At the r²SCAN level, AlPS (Pnma) shows an atomic volume of 21.5 Å^3/atom.
According to r²SCAN, Bi12MnO20 (bismuth manganese oxide) (I222) (remark: the magnetic order is undecided) has a total magnetic moment per atom of 0.09 μB/atom.
At the PBEsol level, LiRuAl2 intermetallic (P4/mmm) shows a heat of formation of -0.47 eV atom⁻¹.
At the r²SCAN level, the (100) facet of Cs2SrCaBr6 (cesium strontium calcium bromide) (P21/c) shows a surface energy σ of 0.24 J/m^2.